First-principles data

We ran TASK on V_N near the Si₃N₄/Al₀.₂₅Ga₀.₇₅N interface on the polar faces of Al₀.₂₅Ga₀.₇₅N (3.7 Å deep in a-Si₃N₄ on N-face Al₀.₂₅Ga₀.₇₅N (000-1), interface 2, 3 Si neighbours) (remark: one site in one model; includes a wider rearrangement of the stack; the carrier is trapped on other atoms nearby; not converged with the cell's size; the same calculation in HSE06 missed its lab check) and found that its effective correlation energy U (negative for negative-U behavior), charge state +1 is 1.58 eV and its effective correlation energy U (negative for negative-U behavior), charge state 0 is -0.08 eV.